Computed values

Crystal & Symmetry & Functional & E_above_hull [meV atom⁻¹] & Cohesive energy (E$_{coh}$) [eV/atom] & Density [g/cm3] & E$_{form}$ (SOC) [eV/atom] \\
\hline
Ba2(OH)2ICl & P3m1 & DFT (r2SCAN) & 25 & 4.31 & 4.03 & -2.180 \\